DFT results

With v2-sregTM, we obtain for the neutral P self-interstitial in cubic Ti4P3 [I-43d, #220] (supercell of 28 atoms) a density of states within about 0.4 eV of the Fermi level of 0.654 states/eV per atom.
With HSE06, we obtain for a neutral Si vacancy in Mo2SiGe3 [Cm] (36-atom cell) a density of states within about 0.4 eV of the Fermi level of 0.326 states/eV per atom.
Calculations on a neutral Au-site vacancy (next to 12 Au) in cubic PtAu7 [Fm-3m, #225] (supercell of 32 atoms) with HSE06 yield a density of states within about 0.4 eV of the Fermi level of 0.242 states/eV per atom.
With OFR2, we obtain for tetragonal Fe6CoPt2Ni [P4mm, #99] a density of states within about 0.4 eV of the Fermi level of 0.763 states/eV per atom, a spin polarisation near the Fermi level of -44.68 % and a largest spin moment on one atom of 3.001 μB.
Calculations on neutral interstitial O in orthorhombic BaGa2Si2 [Cmcm, #63] (supercell of 30 atoms) with HSE06 yield a density of states within about 0.4 eV of the Fermi level of 0.109 states/eV per atom.
Calculations on a neutral O-site vacancy in cubic Sr3InO [Pm-3m, #221] (supercell of 40 atoms) with HSE12s yield a density of states within about 0.4 eV of the Fermi level of 0.588 states/eV per atom.
Calculations on trigonal SnPtSe4 [P-3m1, #164] with LDA yield a density of states within about 0.4 eV of the Fermi level of 0.224 states/eV per atom.
Calculations on Mo3VS4Te4 [Pm] with rVV10 yield a density of states within about 0.4 eV of the Fermi level of 0.390 states/eV per atom.